Calculations on Pt2Cu in I4/mmm with r²SCAN yield a ρ0λ within the basal plane of 5.328 10⁻¹⁶ Ω m² and a ρ × λ parallel to the c axis of 7.774 10⁻¹⁶ Ω m².
With r2SCAN+D3(BJ)-ATM, we obtain for PSiW2 in No. 99 a ρ0λ within the basal plane of 13.43 10⁻¹⁶ Ω m² and a ρ × λ parallel to the c axis of 13.33 10⁻¹⁶ Ω m².